DFT results

| compound | system | functional | remark | core-level Cu 2p3/2 binding energy (from the Fermi level, calibrated to one measured line) [eV] | core-level Cu 2p3/2 binding-energy shift (relative to the substrate's own line) [eV] | initial-state part of the Cu 2p3/2 shift (relative to the substrate's own line) [eV] | final-state (screening) part of the Cu 2p3/2 shift (relative to the substrate's own line) [eV] |
|---|---|---|---|---|---|---|---|
| clean Cu(111) | surface Cu atom (bonded to 9 Cu, and to Br of the adsorbate; level with the adsorbate-free surface's top heavy atom; one of 4 alike) beside intact adsorbed ZrBr4, coverage 1.14 per nm² | r²SCAN ΔSCF on r²SCAN+rVV10 geometries | its lab check passed, but had no case like this | 932.63 | -0.17 | -0.34 | 0.17 |